## β-Si3N4(0001) with surface group densities of 6.0 nm⁻² for OH and 6.0 nm⁻² for NH, etch step (*N)2(*NH)Si(OH) + HF(g) + NH3(g) → (*N)2(*NH)SiF + H2O(g) + NH3(g) (HF replacing OH, with NH3 as the proton's relay), computational cell spanning 1.50 nm² in the surface plane
rev-vdW-DF2//r2SCAN+rVV10 results
remark: r2SCAN+rVV10 missed its lab check on barriers; a higher saddle may lie on the way; a lower path may exist; the saddle covers only a later part of the step; the surface is metastable, as it has a lower form
ΔETS vs. isolated reactants: -0.07 eV

## amorphous SiO2 with one OH group to six Si (modelled as Si36O75H6), reaction Si-OH + HBr → Si-Br + H2O of one molecule with one Si-OH bond, at one 1.61 Å bond picked as typical, with the attacked Si bonded to 4 O, and the leaving O to 1 H and 1 Si at an angle of 120° to the bond
r2SCAN on r2SCAN+rVV10 geometries results
remark: barely checked against measurements; the glass is a bond-switching model; probably about 0.2 eV too low, to judge by coupled cluster on molecules; leaves out any barrier to the bond's final parting
TS energy (relative to the isolated molecule and bare glass): 1.26 eV
transition-state energy above the molecule's lowest state beside the bond: 0.12 eV

## borosilicate glass with four B to 15 Si (modelled as Si30B8O72), reaction Si-O + NH3 → Si-NH2 + H-O of one molecule with one Si-O bond, at one 1.62 Å bond picked for a low transition state, with the attacked Si bonded to 4 O, and the leaving O to 1 B and 1 Si at an angle of 126° to the bond
r2SCAN+rVV10 results
remark: barely checked against measurements; the glass is a bond-switching model; probably about 0.2 eV too low, to judge by coupled cluster on molecules; the highest of 2 saddles; a higher saddle may lie on the way
TS energy (relative to the isolated molecule and bare glass): 0.67 eV
transition-state energy above the molecule's lowest state beside the bond: 0.94 eV

## (2×1)-reconstructed Ge(100) carrying one H on every dimer atom, etch step Br(g) → Br (on its neighbour Ge), with none of the surface's bonds parted (the first reaction of Br• near the Ge-Ge back bond of (*Ge)GeBr3; once the site has reacted with 2 HBr), simulation cell with a 1.28 nm² cross-section parallel to the surface
HSE06-D3(BJ)//r2SCAN+rVV10 results
remark: this method missed its lab check on barriers; a barrierless path may exist; a lower path may exist; another bond may react more easily; its electronic state is in doubt; semilocal DFT tends to lower or remove radicals' barriers; the etchant has already bound at the start; the saddle may be that of another motion; without the halogen atom's spin-orbit coupling
ΔETS (relative to the separated reactants): -0.68 eV